DFT results

r2SCAN gives tetragonal Rh4W (No. 139) a density of states N(E) averaged over approximately EF ± 0.2 eV of 0.973 states/eV per atom.

HSE06 predicts that hexagonal CGaW2 (No. 194) has a density of states N(E) averaged over approximately EF ± 0.2 eV of 0.423 states/eV per atom.

PBEsol gives MgTa2Zr (P4mm) (on the lattice of MgHf2Zr) a density of states N(E) averaged over approximately EF ± 0.2 eV of 1.328 states/eV per atom, an average band velocity magnitude at EF of 2.124 10⁵ m/s, a Drude ħω_p (rms average over x, y and z) of 3.651 eV, an unscreened plasma energy in the basal plane of 4.125 eV, a free-carrier plasma energy in the c direction of 2.443 eV and a ρ0λ averaged over transport directions of 12.15 10⁻¹⁶ Ω m².

WC gives tetragonal GaZn3 (No. 139) a density of states N(E) averaged over approximately EF ± 0.2 eV of 0.300 states/eV per atom and an average band velocity magnitude at EF of 13.93 10⁵ m/s.

r2SCAN gives SrLaAg2Sb2 (P-3m1) (on the lattice of SrLaPd2Sb2) a density of states N(E) averaged over approximately EF ± 0.2 eV of 0.341 states/eV per atom.

PBEsol+D3 gives orthorhombic Cu2SnTe3 (No. 44) ((001)-plane biaxial strain: +0.8%) a density of states N(E) averaged over approximately EF ± 0.2 eV of 0.145 states/eV per atom.

LAK predicts that tetragonal GeSiTa2Ti2 (No. 99) has a density of states N(E) averaged over approximately EF ± 0.2 eV of 0.548 states/eV per atom.

OFR2 gives rhombohedral GaRuSr2 (No. 160) (4.5 GPa) a density of states N(E) averaged over approximately EF ± 0.2 eV of 0.847 states/eV per atom and an average band velocity magnitude at EF of 3.063 10⁵ m/s.

WC gives hexagonal C2PSbSc4 (No. 187) a density of states N(E) averaged over approximately EF ± 0.2 eV of 0.273 states/eV per atom.

PBEsol gives rhombohedral O2SiV (No. 166) a density of states N(E) averaged over approximately EF ± 0.2 eV of 0.625 states/eV per atom and an average band velocity magnitude at EF of 3.751 10⁵ m/s.

rev-vdW-DF2 gives rhombohedral CGaV2 (No. 160) a density of states N(E) averaged over approximately EF ± 0.2 eV of 0.546 states/eV per atom and an average band velocity magnitude at EF of 3.115 10⁵ m/s.

PBEsol gives orthorhombic AuIrMnPt (No. 47) (remark: not the ground state) a density of states N(E) averaged over approximately EF ± 0.2 eV of 0.987 states/eV per atom, an average band velocity magnitude at EF of 3.246 10⁵ m/s, a spin polarization near the Fermi level of 37.43 %, a G_Hill of 94.14 GPa, a Young's modulus E in the Hill approximation of 249.7 GPa and a max. atomic spin moment ms of 3.614 μ_B.

MS2 predicts that ZrV2B6 (P6/mmm) has a density of states N(E) averaged over approximately EF ± 0.2 eV of 0.396 states/eV per atom.

PBEsol gives tetragonal NiSiZr4 (No. 97) a density of states N(E) averaged over approximately EF ± 0.2 eV of 1.115 states/eV per atom, a G_Hill of 24.70 GPa, a Young's modulus E in the Hill approximation of 69.44 GPa, a C11 of 184.9 GPa, a C12 of 92.66 GPa and a C13 of 121.7 GPa.

LDA (VWN) gives tetragonal AgAuPb4 (No. 123) a density of states N(E) averaged over approximately EF ± 0.2 eV of 0.607 states/eV per atom.

LDA predicts that Cu3AgIn (Cm) (at 10 GPa) has a density of states N(E) averaged over approximately EF ± 0.2 eV of 0.261 states/eV per atom.